First-principles data

| Crystal | Space group | System | Theory | Remark | Surface energy σ [J/m^2] |
|---|---|---|---|---|---|
| Ag7Al3 | P-1 | (100) surface, 7.8 Å film | LDA | doubtful: it includes the strain energy of another functional's geometry | 1.4 |